Simulation summary

## FrLiAg2S2 (francium lithium silver sulfide) (C2/m)
HSE06+BSE results
binding energy of the lowest direct exciton: 0.677 eV
energy of the lowest bright exciton: 2.719 eV
onset of strong absorption (10 per μm): 2.575 eV
reflectance at 589 nm: 15.93 %
refractive index at 589 nm: 2.329

## BaIn2Te4 (barium indium telluride) (I422), (100) surface plane, 16.9 Å slab
r2SCAN+D3(BJ)-ATM results
surface energy: 0.3 J/m²

## K3CdH5 (potassium cadmium hydride) (I4/mcm)
DFT (PBEsol) results
volume: 18 Å³ per atom

## half-Heusler ErNiSb, (110) surface plane, 4.4 Å slab
DFT (PBEsol) results
work function: 3.1 eV

## Pt2Sn3 (P63/mmc), Ge substituting for Pt, 25% Ge
DFT (PBEsol) results
density of states within about 0.4 eV of the Fermi level: 0.409 states/eV per atom

## RhCoP (rhodium cobalt phosphide) (P4/nmm), (100) surface plane, 8.7 Å slab
r2SCAN meta-GGA results
surface energy: 2.2 J/m²

## AgCu2 intermetallic (I4/mmm), (110) surface plane, 5.7 Å slab
vdW-DF-C09 results
work function: 4.6 eV

## Pt4Zn3Al intermetallic (Fmmm)
DFT-LDA results
density of states within about 0.4 eV of the Fermi level: 0.226 states/eV per atom

## Ge1 S4 Se6 Sn4 (Cm), freestanding sheet, thickness of 2 layers
r2SCAN+D3(BJ) results
mean distance to the nearest neighbour: 2.581 Å
height between the outermost atoms: 9.446 Å
mean spacing of the layers: 6.151 Å

## Ti6RuCu5 (P4mm), neutral Ti-on-Ru antisite, 48-atom cell, from the pure elements
vdW-DF2 results
remark: doubtful: it includes the strain energy of another functional's geometry
defect formation energy: 1.1 eV

## Au7ZnIn2Sb2 (Fmmm), Cu substituting for Au (6-fold site), 1 in 14
PET-OMat-S (machine-learned potential) results
substitution energy: 0.5 eV

## VMoB2 (vanadium molybdenum boride) (Pmc2_1)
SCAN+rVV10 results
density of states within about 0.4 eV of the Fermi level: 0.436 states/eV per atom
energy of mixing from VB and MoB in the Pnma structure: -25.20 meV/atom

## BaSr2CrF8 (barium strontium chromium fluoride) (P-1), neutral missing strontium atom, 36-atom supercell
PBEsol+DMFT results
largest lasting moment of a d shell in the paramagnet: 3.937 μB
largest instantaneous moment of a d shell: 3.965 μB

## Sc2Ni5Cu5 intermetallic (Pmmm)
SCAN+rVV10 results
density of states within about 0.4 eV of the Fermi level: 0.694 states/eV per atom

## Ge2Si3 (I41)
r2SCAN+SOC results
calculated widest gap near the Fermi level: 0.674 eV
calculated gap between filled and empty levels: 0.674 eV

## hexagonal perovskite BaNiO3, vanadium at the nickel position, 1 of 6 replaced
r2SCAN+rVV10 results
calculated widest gap near the Fermi level: 1.360 eV
calculated gap between filled and empty levels: 0.000 eV